Simulation summary

Crystal & Symmetry & Theory & Remark & Result & experiment \\
\hline
lithium zinc phosphide & No. 186 & HSE06 & - & calculated direct band gap 2.04 eV & - \\
spinel cobalt ferrite & - & r2SCAN+U & - & calculated direct band gap 1.78 eV & - \\
rubidium permanganate & No. 88 & HSE06 & - & calculated direct band gap 3.24 eV & - \\
potassium hexaiodotellurate(IV) & No. 225 & HSE06 & - & calculated direct band gap 2.09 eV & - \\
La4 O9 S3 Ti3 & No. 129 & r2SCANh & - & calculated direct band gap 1.95 eV; calculated density 5.19 g/cm^3; energy relative to competing phases 26 meV/atom & - \\
Cr2 Li3 Mo1 O6 & No. 12 & r2SCAN & - & calculated direct band gap 2.49 eV & - \\
Cl12 Tc1 Te2 & No. 166 & r2SCAN+rVV10 & - & calculated direct band gap 1.87 eV & - \\
yttrium(III) fluoride & No. 194 & HSE06 & - & calculated direct band gap 9.87 eV; calculated density 5.22 g/cm^3; energy relative to competing phases 78 meV/atom & YF3 (Pnma): density 5.069 g/cm³ \\
KN3 & P4/mmm & HSE06 & - & calculated direct band gap 4.87 eV & - \\
O2 Pd1 Rb2 & No. 71 & HSE06 & - & calculated direct band gap 3.28 eV & - \\
Ba2 Co1 Cu2 O2 S2 & No. 139 & HSE06 & - & calculated direct band gap 2.36 eV & - \\
HfBr4 & P2/c & HSEsol & - & calculated direct band gap 4.44 eV; calculated density 4.71 g/cm^3 & HfBr4 (cubic, Pa-3): density 4.9 g/cm³ \\
Cs2 Na1 O3 Tm1 & No. 12 & HSE06 & 4f levels left out & calculated direct band gap 4.14 eV & - \\
Cr1 F6 Mn1 Tl1 & No. 216 & PBE & - & calculated direct band gap 1.63 eV & - \\
disodium telluride & No. 225 & HSE06 & - & calculated direct band gap 2.88 eV & - \\
Al2 F6 Rb1 & No. 166 & HSE06 & - & calculated direct band gap 4.91 eV & - \\